With HSE06, we obtain for Ag2CdCl6Ge [R3, rhombohedral] a volume of 25 Å³/atom.
Calculations on Al3As2GaN2 [P3m1, trigonal] with TM yield an energy of formation of -0.3 eV/atom.